{"formula": "tetragonal (P42/nmc) Hf0.5Zr0.5O2 with Sr on 6.25% of the cation sites and compensating vacancies on 3.12% of the O sites", "case": "clamped to the polar phase's (001) plane at -2% biaxial strain, in its own lowest orientation, one quasi-random Hf15Zr15Sr2O62 cell", "xc": "r²SCAN+rVV10", "remark": "not checked against measurements; the tetragonal cell is distorted, and is tetragonal only on average", "shortest cell edge in the pseudocubic setting [Å]": 4.945, "intermediate pseudocubic lattice parameter [Å]": 5.169, "longest edge of the pseudocubic cell [Å]": 5.216}